A surface Rh atom (bonded to 9 Rh, and to N of the adsorbate; 0.3 Å above the adsorbate-free surface's top heavy atom; one of 3 alike) beside intact adsorbed ZrCp(NMe2)3 on clean Rh(111) (adsorbate coverage of 1.01 per nm²) was studied in r2SCAN ΔSCF on r2SCAN+rVV10 geometries (remark: its lab check passed, but had no case like this), where its Rh 3d5/2 binding energy (referenced to the Fermi level, calibrated to one measured line) equals 307.20 eV, its EB(Rh 3d5/2) − EB(substrate Rh 3d5/2) equals -0.02 eV, its initial-state part of BE(Rh 3d5/2) − BE(substrate Rh 3d5/2) equals -0.22 eV and its final-state contribution to the Rh 3d5/2 core-level shift relative to the substrate peak equals 0.20 eV.